First-principles data

CaRhZn in No. 62, (010) facet, film thickness 8.7 Å
functional: GGA-PBEsol
specific surface energy: 1.10 J/m^2

MgInAlO4 in No. 8, Cd substituting for Al (4-fold site), 1 in every 4 substituted
functional: DFT-LDA
remark: doubtful: it includes the strain energy of another functional's geometry
energy of substitution: 5.72 eV